Calculated properties

Nb4GeSiN2 (No. 187) by DFT (PBEsol) => volume 13.6 Å³ per atom
SnPd2Sr (No. 12) by r2SCAN meta-GGA => volume 24.0 Å³ per atom
SnCdAg2Se4 (No. 121), +1.5% biaxial strain in the (110) plane by HSE06 hybrid DFT => volume 28.7 Å³ per atom
V2Hf2C3N (No. 47) by PET-OMAD-S (machine-learned potential) => volume 10.5 Å³ per atom
LuCsSe2 (No. 164) by DFT-LDA => volume 29.2 Å³ per atom
Ni2ZrMg (No. 225) by DFT-LDA => volume 14.2 Å³ per atom
Ga3As2Sb (No. 157) by r2SCAN meta-GGA => volume 24.7 Å³ per atom
K2HfTeO6 (Fm-3m), -1.2% uniaxial strain along [001] by DFT (PBEsol) => volume 12.7 Å³ per atom